| crystal | case | method | remark | O 1s core-level binding energy (CLBE, from the surface's pre-adsorption vacuum level, aligned to one measured peak) [eV] | O 1s chemical shift referenced to the substrate's own O 1s line [eV] |
|---|---|---|---|---|---|
| fluorinated monoclinic HfO2(001), with 7.6 bridging F per nm² | O atom (bonded to C, and to Hf of the surface) of intact adsorbed HCOOH, coverage 0.95 per nm² | HSE06 ΔSCF on r2SCAN+rVV10 geometries | its lab check passed, but had no case like this; one of several forms of this termination; the surface is metastable, as it has a lower form | 538.69 | 2.21 |